We ran anisotropic Eliashberg theory in r2SCAN on C<sub>4</sub>N<sub>3</sub>Ti<sub>8</sub> (space group C2/m, #12) and found that its superconducting temperature by anisotropic Eliashberg theory in r2SCAN is 0.2 K.